* monoclinic Y2GeSiO7 in Cm: PBEsol (remark: without LO-TO splitting) highest Γ-point phonon frequency 1010 cm-1
* monoclinic Ge2SiN4 in Cc, +2.4% biaxial strain in the (001) plane: PBEsol ΔE vs. the undeformed cell 16.60 meV/atom, average of the two in-plane principal stresses (tension taken as positive) 10.13 GPa